Simulation summary

PBEsol run on Fe2Pd3Ni3 (Pmmm), neutral antisite Pd on the Fe sublattice (PdFe), 32-site supercell finished: mean outward displacement of first-shell atoms from the defect site = 0.048 Å, largest host-atom relaxation distance = 0.076 Å
HSE06+D3(BJ) run on Sb4Se3Te3 (Cm), P substituting for Te (PTe) (site 2 of 3), site fraction 1/9 finished: computed maximum gap around the Fermi energy = 0.274 eV, computed electronic gap between occupied and empty levels = 0.000 eV [measured: undoped Sb2Se1.5Te1.5 (alloy): optical gap = 0.09 eV (optical properties)]
PET-OMat-S (machine-learned potential) run on Ta4Nb2C5 (C2/m) (remark: without LO-TO splitting) finished: highest Γ-point phonon frequency = 678 cm^-1
HSE06 run on Cd5SSe2Te2(010) surface (Cm), thickness t = 4.4 Å finished: mean nearest-neighbour distance = 2.575 Å, geometric slab thickness excluding atomic radii = 3.319 Å, minimum distance between any two atoms = 2.461 Å
PBEsol run on Cu2CoCrO4 (C2/m), Cl substituting for O (ClO) (next to 3 Co and 1 Cu), site fraction 1/16 finished: energy of substitution = 3.3 eV
HSE06 run on Y4Fe4InGa (C2/m) finished: density of states N(E) averaged over approximately EF ± 0.4 eV = 0.508 states/eV per atom, GH = 36.40 GPa, VRH Young's modulus = 95.67 GPa, highest zone-center phonon frequency of the computed cell = 350.8 cm^-1, excess enthalpy over a mechanical mixture of Cmmm Y2Fe2In and Cmmm Y2Fe2Ga = 8.220 meV/atom, Poisson's ratio (Voigt–Reuss–Hill average) = 0.314
PBEsol run on Nb2FePd (P4/mmm) (remark: without LO-TO splitting) finished: highest Γ-point phonon frequency = 228 cm^-1
HISS run on Au8CuIn2 (Immm), (001) surface, 5.9 Å film (remark: doubtful) finished: density of states N(E) averaged over approximately EF ± 0.2 eV = 0.218 states/eV per atom